DFT results

Task: estimate the DFT (r2SCAN) result for M6C-type W3Fe3C.
Answer: ρ_calc 13.96 g cm⁻³, energy relative to competing phases 89 meV atom⁻¹, crystal binding energy relative to isolated atoms 6.47 eV/atom and DOS at the Fermi level 0.69 per eV per atom

Task: estimate the DFT (r2SCAN) result for Mo2Fe21C6 (space group Fm-3m).
Answer: ρ_calc 8.22 g cm⁻³, energy relative to competing phases 164 meV atom⁻¹, crystal binding energy relative to isolated atoms 5.20 eV/atom and DOS at the Fermi level 0.56 per eV per atom

Q: What does DFT (r2SCAN) give for epsilon-oxovanadium(V) phosphate (space group Cc)?
A: The ρ_calc is 3.29 g cm⁻³, the energy relative to competing phases is -71 meV atom⁻¹ and the crystal binding energy relative to isolated atoms is 5.61 eV/atom.

Q: What does DFT (r2SCAN) give for Y2C3 (space group I-43d)?
A: The ρ_calc is 5.07 g cm⁻³, the energy relative to competing phases is 70 meV atom⁻¹, the crystal binding energy relative to isolated atoms is 6.61 eV/atom and the DOS at the Fermi level is 0.24 per eV per atom.
When it is measured, the density is 5.09 g/cm³ (Pu2C3 type, X-ray density; prepared at 70 kbar, 1300 C, X-ray diffraction).

Q: What does DFT (r2SCAN) give for Bi6IrO12 (space group R-3)?
A: The ρ_calc is 9.44 g cm⁻³, the energy relative to competing phases is 16 meV atom⁻¹ and the crystal binding energy relative to isolated atoms is 4.04 eV/atom.

Q: What does r2SCAN+U give for NbV3O8 (space group Pmma)?
A: The ρ_calc is 4.92 g cm⁻³ and the energy relative to competing phases is 5 meV atom⁻¹.

Task: estimate the r2SCAN+rVV10 result for Ti13Ni2 (space group P-1).
Answer: ρ_calc 5.11 g cm⁻³, energy relative to competing phases 42 meV atom⁻¹, crystal binding energy relative to isolated atoms 4.98 eV/atom and DOS at the Fermi level 1.03 per eV per atom

Q: What does r2SCAN+rVV10 give for CeTi2O6 (space group C2/c)?
A: The ρ_calc is 5.26 g cm⁻³, the energy relative to competing phases is 40 meV atom⁻¹ and the crystal binding energy relative to isolated atoms is 6.94 eV/atom.

Task: estimate the DFT (r2SCAN) result for PaZrTc2 (space group Fm-3m).
Answer: ρ_calc 11.39 g cm⁻³, energy relative to competing phases 55 meV atom⁻¹, crystal binding energy relative to isolated atoms 6.49 eV/atom and DOS at the Fermi level 0.69 per eV per atom

Task: estimate the DFT (r2SCAN) result for Cu8Al (space group I4/mmm).
Answer: ρ_calc 8.43 g cm⁻³, energy relative to competing phases 6 meV atom⁻¹, crystal binding energy relative to isolated atoms 3.95 eV/atom and DOS at the Fermi level 0.30 per eV per atom

Task: estimate the DFT (r2SCAN) result for HfZr3O (space group C2/m).
Answer: ρ_calc 8.21 g cm⁻³, energy relative to competing phases 17 meV atom⁻¹, crystal binding energy relative to isolated atoms 6.46 eV/atom and DOS at the Fermi level 0.51 per eV per atom

Task: estimate the DFT (r2SCAN) result for BaTi2Nb2O6 (space group P4/mmm).
Answer: ρ_calc 6.19 g cm⁻³, energy relative to competing phases 18 meV atom⁻¹, crystal binding energy relative to isolated atoms 6.63 eV/atom and DOS at the Fermi level 0.16 per eV per atom

Q: What does DFT (r2SCAN) give for AgIn5Se8 (space group P-42m)?
A: The ρ_calc is 5.35 g cm⁻³, the energy relative to competing phases is 1 meV atom⁻¹ and the crystal binding energy relative to isolated atoms is 3.15 eV/atom.

Task: estimate the DFT (r2SCAN) result for CaPd6Sb4 (space group P-6m2).
Answer: ρ_calc 8.98 g cm⁻³, energy relative to competing phases 36 meV atom⁻¹, crystal binding energy relative to isolated atoms 3.91 eV/atom and DOS at the Fermi level 0.38 per eV per atom

Task: estimate the DFT (r2SCAN) result for GaAlAsP (space group R3m).
Answer: ρ_calc 3.90 g cm⁻³, energy relative to competing phases 32 meV atom⁻¹ and crystal binding energy relative to isolated atoms 3.74 eV/atom

Task: estimate the DFT (r2SCAN) result for CaTi(BO3)2 (space group R-3).
Answer: ρ_calc 3.27 g cm⁻³, energy relative to competing phases 7 meV atom⁻¹ and crystal binding energy relative to isolated atoms 6.66 eV/atom